Calculated properties

Within r2SCAN, PdSn3 (Cmce) (+0.5% biaxial strain in the (001) plane) is found to have a longest distance from Pd to its first shell of neighbours of 2.960 Å and a strain normal to the (001) plane of -0.363 %.

MnP-type PdGe (under 7.5 GPa pressure) was studied in r2SCAN, where its longest distance from Pd to its first shell of neighbours equals 2.931 Å and its change in volume equals -4.683 %.

monoclinic PdCo4Fe3 (No. 6) (+1.5% biaxial strain parallel to (001)) was studied in PBEsol, where its longest distance from Pd to its first shell of neighbours equals 3.029 Å and its strain normal to the (001) plane equals -2.265 %.

Within r2SCAN, orthorhombic NiPd6Co2 (No. 69) is found to have a longest distance from Pd to its first shell of neighbours of 2.830 Å.